| Crystal | System | Method | Remark | Result |
|---|---|---|---|---|
| hydroxylated (101) face of α-cristobalite SiO2 with 4.9 OH nm⁻² present as single silanols | band of the O-H stretch of weakly hydrogen-bonded OH bonded to Si (the lower in wavenumber of 2 such; one mode per cell) at the reacting site after the step O-H* + MoCl5 → O-MoCl4* + HCl, cell area 1.6 nm² | rev-vdW-DF2 | the product may have lower forms | mean length of the stretching bonds 0.980 Å |
| a-InGaZnO4 terminated by OH at an areal density of 6.9 nm⁻² | band of the O-H stretch of OH bonded to Al and Zn (one mode per cell) at the reacting site after the step O-AlCl2* + H2O → O-AlCl(OH)* + HCl (earlier: AlCl3 monomer binds at O-H and loses Cl as HCl), cell area 1.2 nm² | rev-vdW-DF2 | one small patch, and a learned potential made the glass; the product may have lower forms | mean length of the stretching bonds 0.972 Å |
| β-Si3N4(0001) with 6.0 NH2 and 6.0 NH per nm² | band of the Hf-N stretch of N bonded to two C and Hf (one mode per cell) at the reacting site before the step N-Hf(NH2)(NEtMe)2* + NH3 → N-Hf(NH2)2(NEtMe)* + HNEtMe (earlier: Hf(NEtMe)4 binds at N-H and loses NEtMe as HNEtMe, then NH3 replaces the grafted group's NEtMe with NH2, releasing HNEtMe), 1.5 nm² cell | rev-vdW-DF2 | - | mean length of the stretching bonds 2.074 Å |
| bare Ru(0001) surface | band of the antisymmetric C-H stretch of CH3 bonded to C (6 modes per cell) at the reacting site after the step Cu(acac)2 → Cu(acac)* + acac*, cell area 1.0 nm² | r2SCAN+rVV10 | the product may have lower forms | mean length of the stretching bonds 1.093 Å; Cartesian force constant between the bond's two atoms (along the bond) 30.1 eV/Å² |